- methylated amorphous SiO2 with 2.8 Si-CH3/nm² and 1.4 OH/nm² (model of SiOCH), reaction [C4H12NSi]* + Ru(tmm)(CO)3 → [C4H12NSi]Ru(tmm)(CO)2* + CO (Ru(tmm)(CO)3 = tricarbonyl(trimethylenemethane)ruthenium) at a full inhibitor layer of bis(dimethylamino)dimethylsilane (bound by SiMe2(NMe2)2 + H* → SiC4H12N* + C2H7N; 0.7 per nm²), surface cell area 1.45 nm², p = 10 Pa: transition-state theory on HSE06-D3(BJ)//r²SCAN+rVV10 (remark: not checked against measurements; an unconfirmed saddle; one patch of a glass that a learned potential made; the slab may have a lower form; with estimated vibrations) Arrhenius activation energy of the reaction from the adsorbed state at 250 °C 2.06 eV, log10 of the first-order rate constant for reaction of the adsorbed species, in s⁻¹, at 250 °C -6.8, log10(k_−1/s⁻¹) for the reverse step at 250 °C 4.3, log10 of the reactive sticking coefficient at 250 °C -19.0
- TiN(100) (clean surface), bis(ethylcyclopentadienyl)ruthenium adsorbed on a full inhibitor layer of trichloro(propyl)silane (bound by Si(nPr)Cl3 → SiC3H7Cl2* + Cl*; 1.7 per nm²), less one molecule per cell,, cell footprint 1.78 nm²: transition-state theory on optB88-vdW//r²SCAN+rVV10 (remark: not checked against measurements; with estimated vibrations) activation energy for molecular desorption from the Arrhenius equation at 250 °C 1.67 eV, common logarithm of k_des in s⁻¹ for the molecularly adsorbed species leaving intact at 150 °C -1.6, common logarithm of k_des in s⁻¹ for the molecularly adsorbed species leaving intact at 250 °C 2.2, common logarithm of k_des in s⁻¹ for the molecularly adsorbed species leaving intact at 350 °C 4.7
- gas-phase dissociative electron attachment e⁻ + SiEtF2 → SiF2 + C2H5⁻: r²SCAN-D4//ωB97X-D3(BJ) (remark: not checked against measurements) reaction threshold energy from thermochemistry at 0 K 2.18 eV
- Ti on In's site with added H near the interface of amorphous HfO2 on amorphous In2O3, 3.0 Å into the amorphous In2O3 from interface 1: HISS (remark: one site in one model; not checked against measurements) binding energy of H relative to a free H atom (positive if bound), charge state +2 before and after binding 5.00 eV, Eb(H) at EF = EV of a-In2O3 (vs. free H atom, Eb > 0 means bound) 5.94 eV, energy released on binding a free H atom, with the Fermi level at mid-gap of amorphous In2O3 4.46 eV, hydrogen binding energy (positive when bound, relative to the free atom) for EF at the bottom of the conduction band of amorphous In2O3 3.33 eV
- otherwise clean In0.25Ga0.75N(10-10) surface, reaction H* + H* → H2(g) (recombinative desorption) at two bonded surface atoms (Ga-H and N-H), cell cross-section 1.39 nm² parallel to the surface: HSE06-D3(BJ)//r²SCAN+rVV10 (remark: not checked against measurements; one random arrangement of the alloy) net reaction energy to the desorbed, separated products 1.96 eV, reaction energy ΔE before by-product desorption, products adsorbed 1.80 eV, energy required to desorb the gaseous product 0.16 eV
- MoF6 adsorbed on Si-terminated tetragonal MoSi2(112) precovered with 19.4 Mo per nm², 1.24 nm² cell: r²SCAN+rVV10//rev-vdW-DF2 (remark: the same calculation in rev-vdW-DF2 missed its lab check on clean surfaces; the surface itself rearranges; the layer rearranges into a lower form than its reference; an adsorbed state may be short-lived; a ligand has nearly left the adsorbed molecule; it binds differently on the clean surface) ΔΔE_ads vs. clean surface (positive = weaker binding) -3.00 eV
- Cu2O(100) with 5.6 bridging OH per nm² (a model of copper's native oxide), carrying the product of Mo(CO)6 → Mo(CO)5* + CO, H2 adsorbed, 1.43 nm² cell: optB88-vdW//r²SCAN+rVV10 (remark: not checked against measurements) energy change on adsorption of the intact molecule (negative if bound) -0.10 eV
- cubic Cu (Fm-3m, No. 225), B_i–Cl_Cu defect pair, supercell of 108 sites, d_pair = 3.39 Å, no host neighbors in common, CN(B–Cu) = 6: r²SCAN offset Δr(Cl) from the lattice site 0.33 Å